DFT results

| formula | symmetry | functional | formation energy [eV/atom] |
|---|---|---|---|
| Hf3ZrO8 | C222 | LAK | -3.9 |